r2SCAN+rVV10 gives InAuLu (space group P6̄2m) a calculated electronic band gap of 0.00 eV.

HSE predicts that CaTlI₃ (space group Pnma) has a calculated electronic band gap of 3.61 eV.

HSE gives OsSrO₅ (space group Pbcm) a calculated electronic band gap of 2.57 eV.

r²SCAN predicts that Pt₂SrSb₂ (space group P4/nmm) has a calculated electronic band gap of 0.00 eV. Experimentally, Pt2SrSb2 (phase not stated) has a band gap of 0 eV (a metal, no gap).

DD-r2SCANH with spin-orbit coupling predicts that ZrGa₂ZnN₄ (space group R3m) has a calculated electronic band gap of 3.17 eV.

HSE predicts that Sn₃BaO₄ (space group P6̄2c) has a calculated electronic band gap of 2.57 eV.

HSE predicts that Ag₃TeI (space group R3) has a calculated electronic band gap of 1.60 eV.

HSE gives LuErCl₆ (space group R3̄) (remark: 4f levels left out) a calculated electronic band gap of 6.07 eV.